Computed values

GGA-PBEsol predicts that CsAgC2 (P42/mmc) has an E_f of 0.42 eV atom⁻¹.
r²SCAN gives Ga3Al2P2Sb3 (R3m) an E_f of -0.35 eV atom⁻¹.
r²SCAN gives Sn3S2I2 (C2/m) an E_f of -0.54 eV atom⁻¹.
DFT-LDA gives Au4In2Sn3BiSb2 (I-42m) (remark: doubtful: it includes the strain energy of another functional's geometry) an E_f of -0.09 eV atom⁻¹.
HSE gives Mg2SiGeSb4 (I-4) an E_f of -0.12 eV atom⁻¹.
MACE-MPA-0 (machine-learned potential) gives Au2CdZn (P4/mmm) an E_f of -0.20 eV atom⁻¹.
GGA-PBEsol gives LaScGa4 (P6/mmm) an E_f of -0.65 eV atom⁻¹.
HSE gives Hf3N (R-3c) an E_f of -0.98 eV atom⁻¹.